First-principles data

DFT (PBEsol) gives monoclinic P2 W1 [#12] an energy of formation of -0.5 eV/atom.